First-principles data

r2SCAN run on CeAlCO [R-3m] finished: E_f = -1.66 eV per atom